DFT results

r2SCAN+rVV10 gives 1T-vanadium diselenide an energy above the lowest-energy combination of other phases of 10 meV per atom and a total DOS at the Fermi energy of 0.39 per eV per atom. r2SCAN gives ZrSiSb [#62] a shear modulus of 73 GPa and an elastic modulus of 178 GPa. HSE06 predicts that Zn₂PtO₄ [#74] has a heat of formation of -1.11 eV/atom. r2SCAN+rVV10 predicts that the (001) surface of In3Te2Se [I4/mmm] has a work function Φ of 4.40 eV. r2SCAN gives the (211) surface of chalcopyrite lithium aluminum telluride a specific surface energy of 0.48 J m-2. r2SCAN gives MgBeF₄ [#230] a magnetization M of 0.00 μ_B/atom. r2SCAN+rVV10 predicts that CaZn2MnN16H32Cl8 [P2/m] has a heat of formation of -0.55 eV/atom. r2SCAN predicts that the (101) surface of MnFeSi [Pnma] has a work function Φ of 4.29 eV.